Simulation summary

surface reaction MoO2I2_ads → MoOI2_ads + O_ads on Mo(321) with 5.4 × 10¹⁴ cm⁻² of preadsorbed Si, A = 1.11 nm² by RPBE//rev-vdW-DF2 => transition-state energy relative to the gas-phase reactant -1.89 eV, transition-state destabilization relative to the clean surface, both energies referenced to the gas (positive = less stable) 2.83 eV
reaction Ir(MeCp)(chd)* → Ir(MeCp)* + chd* on Ir(211) precovered with 7.7 NH per nm², 1.82 nm² cell, chd: 1,3-cyclohexadiene by r2SCAN+rVV10//rev-vdW-DF2 (remark: the same calculation in rev-vdW-DF2 missed its lab check on clean surfaces' barriers; the barrier may be far too high, as the path may not begin at the reactant's lowest pose; a lower path may have been missed; DFT didn't follow the whole path) => transition-state energy relative to the gas-phase reactant -0.18 eV
HCOOH(ads) → CHOH(ads) + O(ads) on acetylacetonate-covered Ru(10-15) (1.8 ligands/nm²), 1.69 nm² cell, acac: acetylacetonate by RPBE//rev-vdW-DF2 (remark: the barrier may be far too high, as the path may not begin at the reactant's lowest pose; the barrier may be too low, as DFT didn't follow the whole path; any barrier to entering the layer is left out) => transition-state energy relative to the gas-phase reactant 0.67 eV